First-principles data

r²SCAN run on orthorhombic IrCoCuS4 (Imma) finished: electrons per atom (filled shells, Cu 3d) = 9.6, band centre from the Fermi level (filled shells, Cu 3d) = -2.52 eV, electrons per atom (filled shells, Co 3d) = 7.6, band centre from the Fermi level (filled shells, Co 3d) = -1.85 eV, electrons per atom (filled shells, Ir 5d) = 7.5, band centre from the Fermi level (filled shells, Ir 5d) = -3.08 eV
r²SCAN run on tetragonal BiPt5Pd (P4/mmm) finished: mean Bader charge (Pd) = 0.19 e, mean Bader charge (Pt) = -0.22 e, mean Bader charge (Bi) = 0.91 e
r²SCAN run on tetragonal Ir8W (I4/mmm) finished: formation energy = -0.2 eV per atom
r2SCAN+U shifted to the HSE06 gap run on monoclinic CeLiKBr5 (C2/c) finished: onset of direct absorption at 1 per μm = 6.17 eV, calculated onset above band gap = 1.35 eV, onset of direct absorption at 10 per μm = 7.08 eV, direct absorption at 589 nm = 0.00 per μm, efficiency of an ideal solar cell 0.5 μm thick by direct absorption = 0.0 %